DFT results

Crystal & System & Theory & Remark & Bulk energy of the parent phase with respect to monoclinic P21/c bulk [meV per cation] \\
\hline
vacuum-separated ZrO₂ (001) slab containing 6 cation planes and constructed from the non-centrosymmetric orthorhombic structure (space group Pca2_1) & polar axis [001], clean surfaces, cell relaxed in plane, unrelaxed areas, surfaces named by the polarization before relaxation & HSE06 on r²SCAN+rVV10 geometries & not checked against measurements & 62.7 \\